r²SCAN predicts that Zr$_{3}$RuS$_{6}$ in R-3, #148 has an ε′(633 nm) of 4.3 and an imaginary part of the dielectric function at 633 nm of 7.2.
r2SCAN+U predicts that Tl$_{2}$NiHfO$_{6}$ in R3, #146 has a principal EFG component V$_{zz}$ at the Ni site of -0.159 ×10²¹ V/m², an EFG asymmetry (Ni) of 0.03, a magnitude of the Ni quadrupole coupling constant of 0.625 MHz, a highest-frequency Ni NQR line of 0.312 MHz, a principal EFG component V$_{zz}$ at the Hf site of 3.70 ×10²¹ V/m² and an EFG asymmetry (Hf) of 0.01.